First-principles data

At the DD-PBE0 on HSE06 geometries level, an Ir dopant on a Si site (Ir(Si)) in 3C-SiC (3C polytype, charge 0, spin 1/2, about Cs symmetry, nucleus: Si with 4 C at 1.88 to 1.91 Å, 3.1 Å from the atom with the most spin) (remark: probably depends on the cell's size) shows a net spin on the atom (in its Voronoi cell) of 0.009 electrons.
At the PBEsol on HSE06+D3(BJ) geometries level, an O vacancy (charge +2; 1.5 Å into the amorphous HfO2 from the interface; nearest its centre are O at 1.4 Å, O at 2.0 Å and Hf at 2.0 Å) in a stack of a-HfO2/ML-WSe2 (remark: atoms' shifts narrowly missed their lab check; one small model of the interface; includes a wider rearrangement of the stack) shows an initial-state O 1s binding-energy shift caused by the defect (one atom 3.7 Å from the defect's centre) of 0.53 eV, an initial-state Se 3d binding-energy shift caused by the defect (one atom 3.7 Å from the defect's centre, the lower in value of 2 sorts there) of -0.02 eV, an initial-state Se 3d binding-energy shift caused by the defect (one atom 3.7 Å from the defect's centre, the higher in value of 2 sorts there) of 0.04 eV, an initial-state O 1s binding-energy shift caused by the defect (one atom 3.8 Å from the defect's centre) of 0.37 eV and an initial-state O 1s binding-energy shift caused by the defect (one atom 3.9 Å from the defect's centre) of 0.52 eV.
At the harmonic transition-state theory on RPBE//rev-vdW-DF2 level, the reaction TiCl4* → TiCl3* + Cl* on Al-terminated γ-TiAl(110) precovered with 17.5 Al per nm² (1.37 nm² cell) (remark: DFT didn't follow the whole path; may be too fast, as any rise to the separated fragments isn't counted; the reactant is unbound in this method, so this means little) shows a log10 of the forward rate constant in s⁻¹ (200 °C) of 11.3, a log10 of the forward rate constant in s⁻¹ (300 °C) of 11.6 and a log10 of the forward rate constant in s⁻¹ (400 °C) of 11.7.
According to optB88-vdW//rev-vdW-DF2, the reaction Al(Me-amd)I* → AlI* + Me-amd* on Al-terminated Ni2Al3(10-11) (Me-amd: N,N'-dimethylacetamidinate) (remark: the same calculation in rev-vdW-DF2 missed its lab check) has an activation barrier from the adsorbed reactant of 0.78 eV.
According to LC-ωPBE-D3(BJ)/SMD//B3LYP-D4, the transformation of Ti(OH)3(OTiF2(OH)) into TiF2Cl(OH) and Ti(OH)4 by reaction with HCl under aqueous conditions (undissociated molecules at 1 mol/L in pure water, no explicit solvent) (remark: checked against only a few measurements) has a Gibbs energy of reaction at 25 °C of 2.6 kJ/mol.
According to HSE06 hybrid DFT, a near-interface V_O–N defect in the m-HfO2(001)/a-SiO2 stack (0.8 Å into the monoclinic HfO2 from interface 2) (remark: one site in one model; this method missed its lab check) has an isotropic N-14 hyperfine coupling of the atom with the most spin (charge state +2) of 28.3 MHz.
According to optB88-vdW//rev-vdW-DF2, the reaction W((CH3)3CN)2(N(CH3)2)2(g) + 12 H2O(g) → W(s) + 12 CO(g) + 27 H2(g) + 2 N2(g) (remark: this method missed its lab check, putting depositions too far uphill) has an electronic reaction energy of 24.99 eV, a reaction free energy with each gas at 1 bar (200 °C) of 1.74 eV, a reaction free energy with each gas at 1 bar (300 °C) of -1.88 eV and a reaction free energy with each gas at 1 bar (400 °C) of -5.55 eV.
According to DFT (PBEsol), SrHfO3 in the perovskite structure with 1 Zn and 2 La substituting for Hf and Sr, respectively, per 8 f.u. (lowest arrangement found, stress-free, space group P1, pseudocubic axes a ≤ b ≤ c, single domain at 0 K and fixed strain) (remark: the same calculation in r2SCAN+rVV10 missed its lab check) has a mean static permittivity of 29.5, a static permittivity along a of 30.1, a static permittivity along b of 29.1 and a static permittivity along c of 29.2.
At the HSE06 on r2SCAN geometries level, an O atom (bonded to 1 Ga and 3 Zn; 2.81 Å from the defect) at an O vacancy with one H 2.1 Å away (charge -1; as H on metal; the missing O was bonded to 1 Ga and 2 Zn; the metals nearest to the vacant site are Ga at 1.4 Å, Zn at 1.7 Å, Zn at 1.7 Å, Zn at 2.9 Å and Ga at 3.2 Å) in amorphous Ga-Zn oxide (Ga:Zn = 1:5) (remark: such values missed their lab check; a learned potential made the glass; metals trap two of the electrons, and in HSE06 such forms are almost never as stable as charge +1) shows a quadrupole coupling C_Q of ¹⁷O of -2.80 MHz.
According to r2SCAN with half a core hole, an O atom (neighbours Ga at 1.86 Å (which has 4 O), Ga at 1.87 Å (4 O), Zn at 2.32 Å (5 O), In at 2.42 Å (4 O); 3.23 Å from the defect) at an O vacancy (charge 0; the missing O was bonded to 1 In and 1 Ga; nearest metals Ga at 1.6 Å, In at 1.7 Å, Ga at 2.8 Å, Zn at 3.0 Å and Ga at 3.7 Å) in amorphous In-Ga-Zn oxide (In:Ga:Zn = 1:4:1) (remark: such values missed their lab check; a learned potential made the glass) has a shift of the onset of the O K-edge absorption (relative to the same atom without the defect) of -0.30 eV and a shift of the centroid of the O K-edge absorption (relative to the same atom without the defect) of 0.04 eV.
According to r2SCAN+rVV10 + harmonic transition-state theory on rescaled rev-vdW-DF2 geometries and vibrations, outward diffusion of B at the Si/Ti-terminated TiSi(210) surface (axes b < c < a, 1.0 B atoms/nm², from its most stable site up to 2.15 Å deep to that on the surface) (remark: not checked against measurements; run without spin, though it may be magnetic; a host atom moved far off its site; the saddle leads to a state with a displaced host atom) has a log10 of the rate constant in s⁻¹ (200 °C) of -9.9, a log10 of the rate constant in s⁻¹ (300 °C) of -5.9 and a log10 of the rate constant in s⁻¹ (400 °C) of -3.1.
At the binary-encounter-Bethe (BEB) theory on Hartree-Fock orbitals with an ωB97M-V threshold level, gaseous PtF(acac) (name: (acetylacetonato)fluoroplatinum) (remark: not checked against measurements) shows a total electron-impact ionization cross section at 70 eV of 19.2 Å², a total electron-impact ionization cross section at 100 eV of 19.4 Å², a total electron-impact ionization cross section at 200 eV of 16.4 Å², a total electron-impact ionization cross section at 500 eV of 10.1 Å² and a total electron-impact ionization cross section at 1000 eV of 6.26 Å².
At the HSE06 (partly with r2SCAN force constants) + T-matrix and Boltzmann transport level, an As dopant on an O site (As(O)) in bixbyite In2O3 (charge +3, As relaxed off the site, like an interstitial beside a vacancy, no free-carrier scattering, 1e20 defects/cm³) (remark: the same calculation in r2SCAN missed its lab check on dopants that give free carriers; the defect's scattering is probably a little low) shows a lattice thermal conductivity at 200 K of 9.88 W/(m K), a lattice thermal conductivity at 400 K of 5.88 W/(m K) and a lattice thermal conductivity at 600 K of 4.48 W/(m K).
At the B3LYP-D4/C-PCM with 12 explicit outer waters level, aqueous [Sn(NH2OH)(OH)(H2O)2]⁺ (seesaw, singlet, ligand bound by 1 O on N, protonated at amine N; ligand, in any protonation state: hydroxylamine) shows a mean bond length from Sn to the ligand's O on N of 2.233 Å, a mean bond length from Sn to hydroxide of 2.111 Å, a mean bond length from Sn to water of 2.534 Å, a number of hydrogen bonds donated to the outer waters of 7 and a number of hydrogen bonds accepted from the outer waters of 4.
According to PBEsol ΔSCF on r2SCAN+rVV10 geometries, a Cl atom (bonded to Mo) of intact adsorbed MoCl5 on uncovered (110) face of tantalum (coverage 0.81 per nm²) (remark: its lab check passed, but had no case like this; at best metastable, as a reacted form is lower; a charge-transfer final state, so the main line may lie higher) has a core-level Cl 2p3/2 binding energy (from the Fermi level, calibrated to one measured line) of 197.49 eV.
At the r2SCAN on HSE06 geometries level, an Os dopant on a Zn site (Os(Zn)) in wurtzite ZnO (space group P63mc) (charge +3, spin 1/2, about Cs symmetry, nucleus: O with 1 Os at 1.79 Å and 2 Zn at 2.16 Å, 1.79 Å from the atom with the most spin) (remark: in a test radical the isotropic part was over 25% off the all-electron value) shows an isotropic ¹⁷O hyperfine coupling a of -19.2 MHz and an axial ¹⁷O hyperfine coupling b (A∥ = a + 2b) of -23.1 MHz.